Calculated properties

shorted parallel-plate capacitor made of (0001)-oriented WZ Al0.67Sc0.33N and (111)-oriented, tantalum-terminated TaN electrodes, 8 cation planes thick, ordered alloy with zigzag chains of the rarer cation, rock-salt TaN strained to fit the film, abrupt single-domain model, polarized from bottom to top, with one N vacancy in the outermost layer at the top interface, one per 55 Å², neutral cell by PBEsol with a finer k-mesh on r2SCAN+rVV10 geometries (remark: not checked against measurements; the electrode is strained by up to 5.4%; an electrode reconstructed) => uncorrected E_vac relative to N2 at 0 K 3.17 eV